Simulation summary

[r²SCAN+rVV10] amorphous Si2N2O with 1.7 NH2, 3.4 OH and 3.4 NH per nm², etch step (*NH)2(*O)Si(OH) + HCl(g) → (*NH)2SiCl(OH) + *OH (HCl breaking the Si-O back bond), at the Si that starts bonded to O at 1.62, O at 1.66, N at 1.70 and N at 1.73 Å, whose 1.66 Å bond breaks, 1.18 nm² cell (remark: its edge-sharing tetrahedra may be unusually reactive; one patch of a glass that a learned potential made; one site of one small amorphous model; the surface is metastable, as it has a lower form): ZPE correction to the reaction energy (separated reactants → product) = 0.09 eV